{"formula": "hcp tantalum metal", "xc": "optB88-vdW", "remark": "doubtful: it includes the strain energy of another functional's geometry", "relative energy vs. the Cccm polymorph [meV/atom]": 177.6}